First-principles data

formula & case & functional & remark & VBM depth below vacuum [eV] \\
\hline
Lu$_{2}$S$_{4}$Zn & isolated sheet & PW91 & doubtful: the smearing may have much effect on the result & 6.39 \\
PtS$_{4}$Sn & isolated sheet, uniaxial Δa/a$_{0}$ = +2%, with a the shortest lattice vector & PBEsol & - & 6.16 \\
O$_{6}$Sn$_{5}$Zn & isolated sheet & PBEsol & doubtful & 5.16 \\
GeS$_{2}$Se$_{2}$Sn & isolated sheet & WC & - & 5.79 \\
AlCdInSe$_{4}$ & isolated sheet, at the lattice parameters of CdInAlS$_{4}$ & PBE+D3(BJ) & doubtful & 4.49 \\
Br$_{4}$CdPb & isolated sheet, +0.5% equibiaxial in-plane strain & PBEsol & - & 6.71 \\
ZrS2 & sheet & optB88-vdW & - & 6.77 \\
GaS & sheet, on the lattice of GaSe & PW91 & - & 6.12 \\
HO$_{3}$PSn & isolated sheet & r²SCAN & - & 6.40 \\
GaTe & sheet, +1% biaxial strain in its plane & PBE & - & 5.02 \\
B$_{2}$InN$_{3}$ & isolated sheet, in-plane uniaxial ε = +0.75%, ⊥ shortest lattice translation & LAK & - & 5.34 \\
PPbS$_{3}$ & isolated sheet & PBE & - & 6.11 \\